At the GGA-PBEsol level, orthorhombic Zn2Hg2CdS5 (C2221) (lattice parameters set to MgHg2Zn2S5 values) shows an electron effective mass of 0.08 m_0. At the GGA-PBEsol level, tetragonal TiSn2O4 (P42/mbc) (under uniaxial strain of +3% in the [110] direction) shows an electron effective mass of 1.14 m_0. At the TASK level, Ba2CrNbO6 (Fm-3m) (+1.6% uniaxial strain along [111]) (remark: not the ground state; doubtful) shows an electron effective mass of 0.49 m_0. According to r²SCAN, monoclinic VNbCaO6 (Cm) (applied [010]–[100] shear of +4.5%) (remark: doubtful) has an electron effective mass of 2.54 m_0. According to rev-vdW-DF2, orthorhombic HgCl2 (corrosive sublimate) (Cmc21) (lattice parameters set to HgBr2 values) has an electron effective mass of 0.64 m_0. According to PBEsol+D3(BJ), tetragonal AgSrTeBr (P4/nmm) has an electron effective mass of 0.31 m_0. According to DFT-LDA, triclinic AlGa2B2As5 (P1) has an electron effective mass of 0.34 m_0. According to HSE06+D3, AsOF (Cc) (+3% biaxial strain in the (100) plane, other dimensions held) has an electron effective mass of 0.86 m_0. At the GGA-PBEsol level, orthorhombic Ga2AlN3 (Cmc21) shows an electron effective mass of 0.23 m_0. At the GLLB-SC level, cubic perovskite strontium tin oxide (+1.5% equibiaxial strain in (111)) shows an electron effective mass of 0.25 m_0. At the MGGAC level, monoclinic HfLi2K2S4 (C2/m) (remark: doubtful) shows an electron effective mass of 0.60 m_0. According to N12, monoclinic AlScLu2O6 (C2/m) (under uniaxial strain of -1.5% in the [010] direction) has an electron effective mass of 0.66 m_0. According to GGA-PBEsol, BaCdTiSe4 (P21/m) (+2% biaxial strain in the (100) plane, other dimensions held) (remark: doubtful) has an electron effective mass of 1.52 m_0. At the GGA-PBEsol level, tetragonal Bi2Yb4O (I4/mmm) shows an electron effective mass of 0.11 m_0. At the r²SCAN level, HfZrO4 (P-4m2) shows an electron effective mass of 0.90 m_0. According to HSE, ZrO2 (Pca21) (-1.5% biaxial strain in the (010) plane) has an electron effective mass of 1.78 m_0.